compound & space group & functional & remark & highest-frequency Γ mode without LO–TO splitting [cm-1] \\
\hline
hexagonal Ta3GaC2 & P6_3/mmc, no. 194 & PET-OMAD-S (machine-learned potential) & without LO-TO splitting & 654 \\